DFT results

According to r2SCAN, an InPt2SrGe(100) slab [P4/nmm] has a surface energy of 0.85 J/m². According to r²SCAN+U, a W2MnLi2O8(-111) slab [P-1] has a surface energy of 0.71 J/m².